First-principles data

monoclinic Cd2SrK2S4 (C2/m) was studied in r²SCAN, where its mean bond length at the K site for 14-fold coordination equals 3.713 Å.